First-principles data

## monoclinic strontium zirconate (SrZrO<sub>3</sub>) [C2/m, no. 12]
r2SCAN meta-GGA results
m*<sub>DOS</sub> (electrons): 0.54 m0
N<sub>c</sub> at 300 K: 9.8e+18 cm⁻³
E<sub>CB2</sub> − E<sub>CB1</sub>: 0.93 eV
m<sub>h</sub>: 4.4 m0
density of states effective mass of holes: 8.0 m0
N<sub>V</sub> (300 K): 5.6e+20 cm⁻³

## Mg2Rh3Ga [Cmmm]
r2SCAN meta-GGA results
calculated E<sub>gap</sub>: 0.0 eV

## Ba3Sr3Mo2N8 [P212121]
HSE06 hybrid DFT results
calculated E<sub>gap</sub>: 3.1 eV

## tetragonal Ca<sub>2</sub>YAu [P4mm, no. 99]
r2SCAN meta-GGA results
net magnetization: 0.1 μ_B/atom